Formula  System  Theory  Shortest nonbonded distance from adsorbate In to surface O [Å]  Largest change in In-C bond length on adsorption [Å]
InCp adsorbed on hydroxylated α-Al2O3(0001), with 15.3 bridging OH per nm²  molecularly adsorbed at 0.73 per nm²  r2SCAN+rVV10  2.78  0.110